DFT results

Sr2Pt3Sn (space group R-3m, no. 166) by DFT (PBEsol) => room-temperature resistivity 18.6 μΩ·cm
MgZnInSn (space group P3m1, no. 156) by DFT (PBEsol) => room-temperature resistivity 24.0 μΩ·cm
RuRh2Ag (space group P4/mmm, no. 123) by DFT (PBEsol) => room-temperature resistivity 9.9 μΩ·cm
MgAu3 (space group I4/mmm, no. 139), with the lattice vectors of TiAu3 by r2SCAN meta-GGA => room-temperature resistivity 5.7 μΩ·cm
VPt2 (space group Cmcm, no. 63) by DFT (PBEsol) => room-temperature resistivity 35.4 μΩ·cm
AlB2-type HfB2 (space group P6/mmm, no. 191) by r2SCAN meta-GGA => room-temperature resistivity 5.0 μΩ·cm; vs expt.: resistivity = 9 μΩ cm (hexagonal)
GaAlNAs (space group P2221, no. 17), -2% (010) biaxial strain by DFT (PBEsol) => room-temperature resistivity 50.0 μΩ·cm
bcc Mo, +0.8% (110) biaxial strain by DFT (PBEsol) => room-temperature resistivity 5.5 μΩ·cm; vs expt.: unstrained Mo (Im-3m): resistivity = 5.2 μΩ cm (bulk)
V4GaC2P (space group P-6m2, no. 187) by DFT (PBEsol) => room-temperature resistivity 20.8 μΩ·cm
Ti2CSi (space group Pmc21) by DFT (PBEsol) (remark: doubtful) => room-temperature resistivity 28.9 μΩ·cm
YRu2Ge2 (space group I4/mmm, no. 139) by DFT (PBEsol) => room-temperature resistivity 21.0 μΩ·cm
ordered TiTa0.5Nb0.5C2 (space group P2/m, no. 10) by DFT (PBEsol) => room-temperature resistivity 15.5 μΩ·cm